When the (110) facet of titanium aluminum antimonide Ti4AlSb (C2/m, No. 12) (10.2 Å film) is calculated with PBEsol, the calculated electronic band gap is 0.0 eV.

We ran HSE06 on intermetallic IrCo8 (I4/mmm, No. 139) and found that its calculated electronic band gap is 0.0 eV.

We ran HSE06 on the (11-20) facet of zirconium niobium aluminum carbide ZrNbAlC (P-3m1, No. 164) (8.0 Å film) and found that its calculated electronic band gap is 0.0 eV.

When Ge8 Pb2 S1 Se3 Te6 (Cm, No. 8) is calculated with HSE06, the calculated electronic band gap is 0.8 eV.

We ran PBEsol on intermetallic Ti2NbAl3(010) surface (Cmmm, No. 65) (11.9 Å film) and found that its calculated electronic band gap is 0.0 eV.

When intermetallic Cu5Pd3Sn3 (Cm, No. 8) is calculated with PBEsol, the calculated electronic band gap is 0.0 eV.

We ran HISS on ordered InP0.8As0.2 (R-3m, No. 166) and found that its calculated electronic band gap is 0.0 eV.

We ran r²SCAN on the (110) facet of manganese cobalt oxide MnCoO4 (Imma, No. 74) (4.0 Å film) (remark: doubtful: the gap is so narrow that the bands may be crossed or inverted) and found that its calculated electronic band gap is 0.1 eV.

We ran HSE06 on intermetallic TiPd2 (C2/m, No. 12) and found that its calculated electronic band gap is 0.0 eV.

We ran vdW-DF3-opt1 on the (10-10) surface of LaAg3In2 (P63/mmc) (8.3 Å film) and found that its calculated electronic band gap is 0.0 eV.

We ran HSE06 on a (11-20) surface slab of lithium cerium copper phosphide LiCeCu2P2 (about 8 Å thick, with Y for the outermost Ce) (remark: doubtful) and found that its calculated electronic band gap is 0.5 eV.

We ran HISS on the calcium tin selenide CaSn2Se3 (C2/m, No. 12) and found that its calculated electronic band gap is 0.9 eV.